Computed values

HfO2 [P42/nmc] | PBEsol | relative energy vs. the Pbca polymorph: 35.55 meV atom⁻¹